First-principles data

Cs₄HgP₂ (space group R-3m), (11-20) face, 12.2 Å thick film
functional: vdW-DF3-opt2
remark: doubtful: it includes the strain energy of another functional's geometry
surface energy: 0.27 J/m²

La₈P₄S₃ (space group C2/m), neutral S-site vacancy (site 1 of 2), 30-atom cell, chemical potentials of the pure elements
functional: DFT (LDA)
remark: doubtful: it includes the strain energy of another functional's geometry
defect formation energy: 5.22 eV

Hf₂TiNi₄Ge₄ (space group Immm), neutral Ti-on-Ni antisite, 33-atom supercell
functional: DFT-HSE06
density of states within about 0.4 eV of the Fermi level: 0.356 states/eV per atom

BaAgSi (space group P6₃/mmc)
functional: DFT-HSE06
computed band gap: 0.00 eV

Pd₂InSb (space group P-6m2), Mg at the In position, substitution level 1/8
functional: DFT-r2SCAN
remark: doubtful
substitution energy: 0.01 eV

NiAl₂O₄ (nickel aluminate) (space group I4₁/amd), Rh at the Al position, substitution level 1/8
functional: DFT-PBEsol
density of states within about 0.4 eV of the Fermi level: 0.361 states/eV per atom
spin polarisation near the Fermi level: -97.92 %
net spin moment of the cell: 8 μB
largest spin moment on one atom: 1.524 μB

MgAgF4 (space group P21/c)
functional: SevenNet-0 (machine-learned potential)
energy of formation: -2.27 eV per atom

Sc₃Cu (space group Pnma), (010) face, 13.0 Å thick film
functional: EV93
work function: 2.86 eV

MgAg₂TiS₄ (space group I-4), (100) face, 14.1 Å thick film
functional: BEEF-vdW
ionization potential: 6.22 eV

TaAu5 (space group Amm2)
functional: DFT-PBEsol
volume: 17.0 Å³ per atom

Ba2YSnO6 (space group Fm-3m), C substituting for O, 16.7% C
functional: HISS
density of states within about 0.4 eV of the Fermi level: 0.254 states/eV per atom

HfTa₄C₅ (tetratantalum hafnium pentacarbide) (space group I4/m), (001) face, 8.9 Å thick film
functional: DFT-PBEsol
work function: 3.55 eV

La₂CuAuIn₆ (space group Amm2)
functional: vdW-DF-cx
density of states within about 0.4 eV of the Fermi level: 0.352 states/eV per atom

BaRh₂Zn (space group R3m), (11-20) face, 10.9 Å thick film
functional: DFT-r2SCAN
density of states within about 0.2 eV of the Fermi level: 1.038 states/eV per atom

HfN (hafnium nitride) (space group P6₃/mmc), O at the N position, substitution level 1/16
functional: SG4
density of states within about 0.4 eV of the Fermi level: 0.205 states/eV per atom

SrFeO6I (space group P312)
functional: DFT-HSE06
remark: not the ground state; doubtful: two programs disagree under PBEsol
net moment: 0.56 μB per atom

BaMgPt2Zn (space group I-4m2), Ir substituting for Pt, 1 in 10
functional: r²SCAN+SOC
density of states within about 0.4 eV of the Fermi level: 0.354 states/eV per atom

Ta₂Nb₂Ru₅Co (space group Cm)
functional: PET-OMat-S (machine-learned potential)
shear modulus (Hill average): 95.20 GPa
Young's modulus (Hill average): 252.5 GPa
highest zone-centre vibration of the computed cell: 240.5 cm⁻¹
energy of mixing from Nb4Ru5Co and Ta4Ru5Co in the C2/m structure: 0.110 meV/atom
Poisson's ratio (Hill average): 0.326
longitudinal speed of sound in a polycrystal: 5.531 km/s

Sc4InGaN2 (space group P-6m2), S substituting for N, 1 in 8
functional: r²SCAN+SOC
density of states within about 0.4 eV of the Fermi level: 0.449 states/eV per atom

Ti₂Ni₂Al (space group P4/mbm)
functional: HSE12s
density of states within about 0.2 eV of the Fermi level: 0.423 states/eV per atom

SrPb₃Ge₂Se₈ (space group C2)
functional: DFT-r2SCAN
mean electron mass: 0.68 electron masses

CsAgPbF6 (space group P312)
functional: GAM
elastic constant C13: 14.09 GPa
elastic constant C33: 18.00 GPa
elastic constant C44: 9.44 GPa
Poisson's ratio (Hill average): 0.357

SnSb₄Se₇ (space group P2₁/m)
functional: DFT-r2SCAN
computed widest gap near the Fermi level: 0.470 eV
computed gap between filled and empty levels: 0.470 eV

WAl₅ (space group P6₃22), Ba at the W position, substitution level 1/8
functional: DFT-r2SCAN
density of states within about 0.4 eV of the Fermi level: 0.309 states/eV per atom

LaAgSb₂ (space group P4/nmm), (100) face, 6.6 Å thick film
functional: DFT-PBEsol
surface energy: 1.05 J/m²

KMgSbCl₆ (space group P312)
functional: HISS
computed smallest direct gap: 4.729 eV

Sr₂RhAuC (space group P4/mmm)
functional: DFT-PBEsol
elastic constant C33: 313.5 GPa
elastic constant C44: 16.55 GPa
Poisson's ratio (Hill average): 0.290
longitudinal speed of sound in a polycrystal: 3.995 km/s
transverse speed of sound in a polycrystal: 2.171 km/s
elastic Debye temperature: 256.3 K

Ca2Pt2In (space group C2/c), (010) surface, 5.6 Å film
functional: DFT-r2SCAN
density of states within about 0.2 eV of the Fermi level: 0.401 states/eV per atom

monoclinic Cu2SiS3 (space group Cc), Sb substituting for Si, 25% Sb
functional: DFT-r2SCAN
lattice constant a: 6.370 Å
lattice constant b: 11.05 Å
lattice constant c: 6.634 Å
mean distance from the doped site to its 4 nearest neighbours: 2.565 Å
change in volume per atom: 4.411 %

SnNi₂S₃ (space group P-3m1)
functional: DFT (LDA)
density of states within about 0.4 eV of the Fermi level: 0.568 states/eV per atom

HfZr₃Al₂ (space group P-3m1)
functional: DFT (LDA)
volume: 19.2 Å³ per atom

BaCu₂Al (space group P6₃/mmc), (10-10) face, 3.7 Å thick film
functional: HSEsol
computed band gap: 0.00 eV